Simulation summary

Calculations on the reaction Zr(PEt3)* + 4 F* → Zr vacancy + ZrF4(PEt3)(g) at a top Zr atom (originally bonded to 6 F; already out on the surface, 6.4 Å from its lattice site) on surface-fluorinated monoclinic ZrO2(-111) (F coverage: 18.0 atoms/nm²) (in a rebuilt form of the surface, 1.33 nm² cell) with RPBE//r²SCAN+rVV10 (remark: not checked against measurements; a state may be metastable; the surface has many rebuilt forms, and lower ones may exist; the surface is metastable, as it has a lower form) yield an E_des(etch product) of 0.64 eV.
With RPBE//r²SCAN+rVV10, we obtain for the reaction Ga(CH3CN)* + 3 F* → Ga vacancy + GaF3(CH3CN)(g) at a top Ga atom (originally bonded to 5 F) on fivefold site of GaF3(01-12) (2.01 nm² cell) (remark: not checked against measurements) an E_des(etch product) of 2.37 eV.
Calculations on the reaction Zr(Me2amd)3* + F* → Zr vacancy + ZrF(Me2amd)3(g) (Me2amd = N,N'-dimethylacetamidinate) at a top Zr atom (originally bonded to 6 F) on β-ZrF4(-111) (1.80 nm² cell) with rev-vdW-DF2//r²SCAN+rVV10 (remark: not checked against measurements) yield an E_des(etch product) of 2.42 eV.
With ωB97M-V//r²SCAN+rVV10, we obtain for the reaction Hf(CF3COO)3* + Cl* → Hf vacancy + HfCl(CF3COO)3(g) at a top Hf atom (originally bonded to 4 O and 3 Cl) on chlorine-terminated m-HfO2(-111) with a Cl surface density of 9.2 nm⁻² (1.31 nm² cell) (remark: not checked against measurements; includes the strain of a crowded layer; may include a rearrangement of the surface) an E_des(etch product) of 3.57 eV.